DFT results

CdNaCsO2 [I-4m2, #119] by r²SCAN -> total magnetic moment per atom 0.00 μB per atom